Computed values

An O atom (bonded to 3 Al at 1.76 to 1.90 Å; 2.6 Å from the defect's centre; 3.0 Å into the amorphous Al2O3 from the interface) at interstitial H (charge -1; 3.1 Å into the amorphous Al2O3 from the interface) in a stack of a-ZrO2-coated a-Al2O3 was studied in PBEsol ΔSCF on HSE06 geometries (remark: atoms' shifts narrowly missed their lab check; one small model of the interface; includes a wider rearrangement of the stack; includes this model's interface dipole), where its core-level O 1s binding-energy shift (relative to the mean line inside the amorphous ZrO2 without the defect) equals 0.69 eV, its initial-state part of the O 1s shift (relative to the mean line inside the amorphous ZrO2 without the defect) equals -0.35 eV and its final-state (screening) part of the O 1s shift (relative to the mean line inside the amorphous ZrO2 without the defect) equals 1.04 eV.

An O atom (in C5HF6O2; bonded to C, and to In of the surface; one of 2 alike) of reacted hexafluoroacetylacetone (enol) (split into C5HF6O2 (on In) and H (on O)) on fluorinated bixbyite In2O3(111), with 3.4 bridging F per nm² (coverage 0.56 per nm²) was studied in HSE06 ΔSCF on r²SCAN+rVV10 geometries (remark: not checked against measurements; other products may be lower), where its core-level O 1s binding-energy shift (relative to O bonded to C in gaseous Hhfac) equals -1.25 eV.

Within r²SCAN ΔSCF on HSE06 geometries, an added O atom (bonded to 2 Si at 1.62 Å with an angle of 155°; 8.1 Å into the Si from the interface) at interstitial O (charge 0; 8.1 Å into the Si from the interface) in a stack of Si(001)–SiO2 interface subjected to a biaxial compression of 1.5% (remark: atoms' shifts narrowly missed their lab check; one small model of the interface; includes this model's interface dipole) is found to have a core-level O 1s binding-energy shift (relative to the mean line inside the amorphous SiO2 without the defect) of -1.96 eV.

An O atom (neighbours Ga at 1.84 Å (which has 4 O), Zn at 1.92 Å (4 O), Zn at 2.15 Å (4 O), Zn at 2.32 Å (4 O); 2.53 Å from the defect) at an O vacancy holding one H (charge +1; as H on metal; the missing O was bonded to 4 Zn; nearest metals Zn at 1.7 Å, Zn at 2.0 Å, Zn at 2.2 Å, Zn at 2.7 Å and Zn at 3.2 Å) in gallium zinc oxide (amorphous, 1 Ga per 2 Zn) was studied in LAK ΔSCF on r²SCAN geometries (remark: not checked against measurements; a learned potential made the glass; without the cell's charged background, about 0.2 eV higher per unit of positive charge), where its core-level O 1s binding-energy shift (relative to its element's mean in the defect-free film) equals -0.17 eV.

Within LAK ΔSCF on r²SCAN geometries, an O atom (neighbours Ga at 1.89 Å (which has 4 O), Zn at 2.03 Å (4 O), In at 2.23 Å (5 O), In at 2.39 Å (6 O)) in amorphous mixed oxide of indium, gallium and zinc in the atomic proportions 3:1:1 (melt-quench model no. 5, without defects) (remark: not checked against measurements; a learned potential made the glass) is found to have a core-level O 1s binding-energy shift (relative to its element's mean in the defect-free film) of 0.10 eV.

Within HSE06 ΔSCF, an O atom (bonded to 1 H at 0.97 Å, 1 Si at 1.68 Å and 1 Al at 2.01 Å; bonded to the added H; 0.5 Å into the amorphous SiO2 from the interface) at an O vacancy with added 2 H (charge +4; 1.4 Å into the amorphous Al2O3 from the interface) in a stack of a-Al2O3-coated a-SiO2 (remark: atoms' shifts narrowly missed their lab check; one small model of the interface; includes a wider rearrangement of the stack; an unsure alignment; the passivant doesn't stay bonded at the defect; includes this model's interface dipole) is found to have a core-level O 1s binding-energy shift (relative to the mean line inside the amorphous Al2O3 without the defect) of 4.18 eV.

Within HSE06 ΔSCF on r²SCAN geometries, a defect pair of Hf replacing Al and H in an interstitial position in rhombohedral lanthanum aluminate (space group No. 167) (charge 0, atom: O with 1 Al at 1.85 Å, 1 Hf at 2.07 Å and 3 La at 2.33 to 3.12 Å, 2.1 Å from the defect) (remark: such values missed their lab check) is found to have a core-level O 1s binding-energy shift (relative to the perfect crystal) of -0.25 eV.

Within r²SCAN ΔSCF on r²SCAN+rVV10 geometries, an O atom (in C3H7O; bonded to C, and to Hf of the surface) of the adsorbed product of the step Ti(OiPr)4 → Ti(OiPr)3* + OiPr* on bare, unpassivated (-111) surface of the monoclinic polymorph of HfO2 (adsorption density 0.76 nm⁻²) (remark: not checked against measurements; the product may have lower forms) is found to have a core-level O 1s binding-energy shift (relative to O bonded to C and Ti in gaseous Ti(OiPr)4) of -0.96 eV, an initial-state part of the O 1s shift (relative to O bonded to C and Ti in gaseous Ti(OiPr)4) of -0.07 eV and a final-state (screening) part of the O 1s shift (relative to O bonded to C and Ti in gaseous Ti(OiPr)4) of -0.89 eV.